* Ta4Co3Ru5Al4 (P-43m): LDA (remark: doubtful: it includes the strain energy of another functional's geometry) enthalpy of mixing ΔH_mix from the Fm-3m end members TaCo2Al and TaRu2Al 55.08 meV/atom